Computed values

crystal  space group  system  method  remark  result
yttrium niobium tungsten oxide (Y5NbWO12)  C2, No. 5  (11-1) slab  DFT (r2SCAN)  may be polar  surface energy 1.3 J/m2
Ti5TaC6  C2/m  (131) surface  DFT (r2SCAN)  -  work function φ 4.2 eV